HSE06 on r2SCAN geometries run on low-density a-InGaZnO4 (ρ = 5.24 g/cm³), Ga atom (bonded to 5 O; to 4 O without the defect; 2.96 Å from the defect) at interstitial H (charge -1; as a hydroxyl; nearest metals Zn at 2.7 Å, In at 2.7 Å, Ga at 3.0 Å, Ga at 3.1 Å and In at 3.2 Å) (remark: such values missed their lab check; a learned potential made the glass; metals trap two of the electrons, and in HSE06 such forms are almost never as stable as charge +1; includes a lasting rearrangement of the glass; the sign means little, as η is near 1) finished: ⁷¹Ga quadrupole coupling C_Q (eQV_zz/h) = 16.4 MHz